DFT results

DFT-HSE06 run on YSc₃O₆ (space group P2₁/m), Oᵢ (remark: further charges may be stable) finished: transition level ε(0/2−) measured from the VBM = 2.39 eV, transition level ε(0/2−) measured down from the CBM = 1.88 eV
DFT-r2SCAN run on CaYCuS₃(010) slab (space group Cmcm), terminated by Ca over 2 S finished: occupied surface-state level above the bulk VBM = 0.29 eV, energy of the lowest unoccupied surface state below the CBM = 0.13 eV, average surface stress (f_xx + f_yy)/2 (positive in tension) = -0.9 N/m
DFT-r2SCAN run on ScGa7N8 (space group Cm), (021) surface, ending in Ga4N4 over ScGa3N4, from the bulk band edges finished: valence band maximum below the vacuum level = 6.2 eV
DFT-HSE06 run on rock-salt LaP (space group Fm-3m), interstitial La (remark: further charges may be stable) finished: transition level ε(3+/2+) measured from the VBM = 0.13 eV, transition level ε(3+/2+) measured down from the CBM = 0.00 eV, transition level ε(2+/+) measured from the VBM = 0.13 eV, transition level ε(2+/+) measured down from the CBM = 0.00 eV, transition level ε(+/0) measured from the VBM = 0.13 eV, donor ionization energy (+/0) = 0.00 eV